GFN1-xTB (tight binding) gives Sn2GeSi (P3m1) a shear modulus (Hill average) of 18.88 GPa, a Young's modulus (Hill average) of 50.92 GPa, an elastic constant C11 of 76.49 GPa, an elastic constant C12 of 44.08 GPa, an elastic constant C13 of 39.97 GPa and an elastic constant C33 of 105.6 GPa.